HSE06 hybrid DFT gives tetragonal Sr2HgSnTe4 (P4/mmm, no. 123) an energy of formation of -0.99 eV/atom.